| crystal | space group | theory | remark | energy of mixing from LuSeF and LaSeF in the Cmcm structure [meV/atom] |
|---|---|---|---|---|
| LaLu3Se4F4 | #44 | rev-vdW-DF2 | doubtful: it includes the strain energy of another functional's geometry | 33.45 |